Task: estimate the DFT-PBEsol result for bismuth replacing gold at the 60-degree (1/2)⟨110⟩ dislocation in gold (Au) (Fm3̄m, No. 225) (b = 1/2⟨110⟩, line direction ⟨110⟩, slip plane (111), defect spacing of 8.7 Å along the line).
Answer: dNN(Bi) at the dislocation core 2.90 angstrom, Löwdin atomic charge of Bi at the dislocation core -0.34 e, separation between the most favourable binding site and the centre of the dislocation core 5.2 angstrom and excess Voronoi volume of the lowest-energy site, evaluated in the undecorated dislocation core 4.1 %

Task: estimate the DFT (r2SCAN) result for bismuth on the arsenic site at the undissociated screw dislocation in gallium arsenide (GaAs) (F4̄3m, No. 216) (Burgers vector 1/2⟨110⟩, line along ⟨110⟩, core structure: glide set, reconstructed with a double period, one defect per 16.0 Å of line).
Answer: shortest interatomic distance to Bi at the core in charge state 0 2.64 angstrom, Löwdin atomic charge of Bi at the dislocation core (defect charge state 0) 0.32 e, distance of the lowest-energy site from the dislocation core centre, charge state 0 0.7 angstrom and excess Voronoi cell volume in the defect-free core at its preferred segregation site (charge state 0) 5.6 %